First-principles data

r2SCAN + harmonic transition-state theory run on TaB2 (space group P6/mmm), diffusion of interstitial oxygen, (001) in-plane, fastest direction overall, O2 gas at 1 bar, extrapolated from infinite dilution assuming no compound forms (remark: not checked against measurements; the real crystal is probably full of vacancies, unlike this ideal one; a lower path may have been missed) finished: log10 permeability in atoms/(m·s) at 100 °C = -15.7, log10 permeability in atoms/(m·s) at 400 °C = -1.0, log10 permeability in atoms/(m·s) at 800 °C = 5.9